PBEsol on HSE06 geometries gives Ca on Hf's site next to interstitial Cu in monoclinic HfO2 in P21/c (charge +2, spin 1/2, about C1 symmetry, nucleus: Ca with 7 O at 2.18 to 2.39 Å and 1 Cu at 2.56 Å, part of the defect, 2.37 Å from the atom with the most spin) a calcium-43 NQCC of -2.26 MHz and a ∫(ρ↑ − ρ↓) dV over the atom's Voronoi cell of 0.007 electrons.